At the r²SCAN level, BaCaAl4 (P-3m1) shows a K0 of 50 GPa. At the r²SCAN level, NiMnTe (F-43m) shows a K0 of 104 GPa. According to r²SCAN, La2MgPt3Zn4 (P-4m2) has a K0 of 98 GPa. At the r²SCAN level, intermetallic Ca₂Mg₃Ag₂ (C2/m, No. 12) shows a K0 of 41 GPa. According to r2SCAN+rVV10, hafnium tin sulfide (HfSnS₄) (P2/m, No. 10) has a K0 of 36 GPa. According to r²SCAN, magnesium indium fluoride (MgInF₃) (Pm3̄m, No. 221) has a K0 of 78 GPa. At the r2SCAN+U+rVV10 level, Co1 F2 O6 S2 (P3̄, No. 147) shows a K0 of 24 GPa. According to r²SCAN, titanium tungsten germanide (Ti₄WGe₃) (I4/mcm, No. 140) has a K0 of 165 GPa. At the r2SCAN+rVV10 level, aluminum chromium selenide (AlCrSe₃) (Cmc2₁, No. 36) shows a K0 of 40 GPa. According to r²SCAN, Mg3Ga9Al2 (Immm) has a K0 of 62 GPa. At the r2SCAN+rVV10 level, Y6BiAs3Se2 (C2/m) shows a K0 of 79 GPa. According to r²SCAN, intermetallic ScZrZn₂ (P4/mmm, No. 123) has a K0 of 96 GPa.